First-principles data

Au12 In1 Zn6 (R3̄, #148) by r2SCAN meta-GGA -> energy of formation -0.2 eV/atom
Ir3 Mg2 Si1 (Cmmm, #65) by r2SCAN meta-GGA -> energy of formation -0.6 eV/atom